Simulation summary

| compound | space group | system | functional | result |
|---|---|---|---|---|
| Sn5MgSe6 | P4mm, #99 | - | LDA | density of states within about 0.4 eV of the Fermi energy 0.257 states/eV per atom |
| Ti2ZrNbGe2Si6 | C222, #21 | -0.8% biaxial strain in the (010) plane | r2SCAN | density of states within about 0.4 eV of the Fermi energy 0.281 states/eV per atom; strain energy E_s 1.832 meV per atom; mean in-plane stress σ_∥ (positive = tensile) -2.400 GPa |
| VMo3Se8 | Imm2, #44 | - | LAK | density of states within about 0.4 eV of the Fermi energy 0.314 states/eV per atom |
| NbZrSi2O8 | I-4m2, #119 | +1.2% uniaxial strain along [001] | PBE | density of states within about 0.4 eV of the Fermi energy 0.247 states/eV per atom |
| Ta2NbTiN4 | P3m1 | +1% biaxial strain in the (0001) plane | WC | density of states within about 0.4 eV of the Fermi energy 0.316 states/eV per atom |
| TiMo2SnS8 | C2/m, #12 | +1.6% biaxial strain in the (001) plane | PBE | density of states within about 0.4 eV of the Fermi energy 0.510 states/eV per atom; strain energy E_s 2.807 meV per atom; mean in-plane stress σ_∥ (positive = tensile) 1.508 GPa |
| WNiSi | Amm2, #38 | - | r2SCAN | density of states within about 0.4 eV of the Fermi energy 0.575 states/eV per atom |
| MnP-type platinum silicide | - | - | PW91 | density of states within about 0.4 eV of the Fermi energy 0.255 states/eV per atom |